## Mo₄W₂Si₃ in C2
PET-OMat-S (machine-learned potential) results
volume per atom: 18.0 Å³/atom